First-principles data

Task: estimate the r²SCAN result for Zr2Se [Pnnm].
Answer: average Zr vibrational frequency ωav 161 cm-1 and average Se vibrational frequency ωav 176 cm-1

Q: What does r²SCAN give for anhydrite-type NaClO4?
A: The average Na vibrational frequency ωav is 152 cm-1, the average Cl vibrational frequency ωav is 659 cm-1 and the average O vibrational frequency ωav is 482 cm-1.

Task: estimate the r²SCAN result for Ge1 O8 Y4 [Pnma, orthorhombic].
Answer: average Y vibrational frequency ωav 196 cm-1, average Ge vibrational frequency ωav 298 cm-1 and average O vibrational frequency ωav 428 cm-1

Q: What does r2SCAN+rVV10 give for C3H6LiO7P [P-1]?
A: The average Li vibrational frequency ωav is 419 cm-1, the average H vibrational frequency ωav is 1644 cm-1, the average C vibrational frequency ωav is 882 cm-1, the average P vibrational frequency ωav is 632 cm-1 and the average O vibrational frequency ωav is 500 cm-1.

Task: estimate the r2SCAN+rVV10 result for As3 Cd2 I1 [C2/c, monoclinic].
Answer: average Cd vibrational frequency ωav 90 cm-1, average As vibrational frequency ωav 178 cm-1 and average I vibrational frequency ωav 70 cm-1

Q: What does r2SCAN+rVV10 give for F4 Nb1 [I4/mmm, tetragonal]?
A: The average Nb vibrational frequency ωav is 245 cm-1 and the average F vibrational frequency ωav is 295 cm-1.

Q: What does r²SCAN give for B6 Ba7 Ge1 O18 [R-3, rhombohedral]?
A: The average Ba vibrational frequency ωav is 101 cm-1, the average Ge vibrational frequency ωav is 264 cm-1, the average B vibrational frequency ωav is 879 cm-1 and the average O vibrational frequency ωav is 456 cm-1.

Task: estimate the r2SCAN+U result for kröhnkite-type Na2Mn(SO4)2·2H2O.
Answer: average Na vibrational frequency ωav 155 cm-1, average Mn vibrational frequency ωav 178 cm-1, average H vibrational frequency ωav 1695 cm-1, average S vibrational frequency ωav 679 cm-1 and average O vibrational frequency ωav 485 cm-1

Q: What does r2SCAN+rVV10 give for Na4LiCe3Se8 [R-3m]?
A: The average Na vibrational frequency ωav is 143 cm-1, the average Li vibrational frequency ωav is 158 cm-1, the average Ce vibrational frequency ωav is 119 cm-1 and the average Se vibrational frequency ωav is 113 cm-1.

Q: What does r2SCAN+U give for clinopyroxene SrCoGe2O6?
A: The average Sr vibrational frequency ωav is 142 cm-1, the average Co vibrational frequency ωav is 199 cm-1, the average Ge vibrational frequency ωav is 295 cm-1 and the average O vibrational frequency ωav is 457 cm-1.

Task: estimate the r2SCAN+rVV10 result for Ag3 Cl8 Sn1 [C222, orthorhombic].
Answer: centroid of the phonon DOS 143 cm-1, Debye temperature from the mean lattice vibrational frequency 275 K, largest phonon DOS gap 19 cm-1, E_ZPE 26.6 meV per atom and cV(298 K) 0.392 J g⁻¹ K⁻¹

Q: What does r²SCAN give for PbSb2O6-type CaSb2O6?
A: The average Ca vibrational frequency ωav is 200 cm-1, the average Sb vibrational frequency ωav is 241 cm-1 and the average O vibrational frequency ωav is 471 cm-1.

Task: estimate the r²SCAN result for BaTiSi3O9 [P-6c2].
Answer: average Ba vibrational frequency ωav 82 cm-1, average Ti vibrational frequency ωav 328 cm-1, average Si vibrational frequency ωav 591 cm-1 and average O vibrational frequency ωav 504 cm-1

Task: estimate the r²SCAN result for N5 Y4 Zr1 [I4/m, tetragonal].
Answer: average Y vibrational frequency ωav 196 cm-1, average Zr vibrational frequency ωav 176 cm-1 and average N vibrational frequency ωav 426 cm-1

Q: What does r²SCAN give for NbO [Pm-3m]?
A: The average Nb vibrational frequency ωav is 193 cm-1 and the average O vibrational frequency ωav is 453 cm-1.

Q: What does r2SCAN+rVV10 give for Cl6 Cs2 In1 Na1 [Fm-3m, cubic]?
A: The average Cs vibrational frequency ωav is 52 cm-1, the average Na vibrational frequency ωav is 171 cm-1, the average In vibrational frequency ωav is 137 cm-1 and the average Cl vibrational frequency ωav is 146 cm-1.

Task: estimate the r2SCAN+rVV10 result for Ca5 Sb2 Te2 [Cmce, orthorhombic].
Answer: average Ca vibrational frequency ωav 156 cm-1, average Sb vibrational frequency ωav 108 cm-1 and average Te vibrational frequency ωav 81 cm-1

Task: estimate the r²SCAN result for L12 Pt3In [Pm-3m, cubic].
Answer: average Pt vibrational frequency ωav 105 cm-1 and average In vibrational frequency ωav 138 cm-1

Q: What does r²SCAN give for La2 Mg1 O6 Pd1 [P2_1/c, monoclinic]?
A: The average La vibrational frequency ωav is 130 cm-1, the average Mg vibrational frequency ωav is 344 cm-1, the average Pd vibrational frequency ωav is 272 cm-1 and the average O vibrational frequency ωav is 403 cm-1.

Q: What does r²SCAN give for InTaO4 [Pnc2]?
A: The average In vibrational frequency ωav is 175 cm-1, the average Ta vibrational frequency ωav is 180 cm-1 and the average O vibrational frequency ωav is 456 cm-1.

Task: estimate the r²SCAN result for Al1 Ti3 [P6_3/mmc, hexagonal].
Answer: average Ti vibrational frequency ωav 213 cm-1 and average Al vibrational frequency ωav 285 cm-1

Q: What does r²SCAN give for Li6PS5I [Cc]?
A: The average Li vibrational frequency ωav is 299 cm-1, the average P vibrational frequency ωav is 412 cm-1, the average S vibrational frequency ωav is 233 cm-1 and the average I vibrational frequency ωav is 62 cm-1.

Task: estimate the r²SCAN result for Hf3Ni2Si3 [Cmcm].
Answer: average Hf vibrational frequency ωav 126 cm-1, average Ni vibrational frequency ωav 193 cm-1 and average Si vibrational frequency ωav 341 cm-1

Task: estimate the r2SCAN+U result for Co3 F6 O6 Sb4 [R3, rhombohedral].
Answer: average Co vibrational frequency ωav 218 cm-1, average Sb vibrational frequency ωav 166 cm-1, average O vibrational frequency ωav 436 cm-1 and average F vibrational frequency ωav 220 cm-1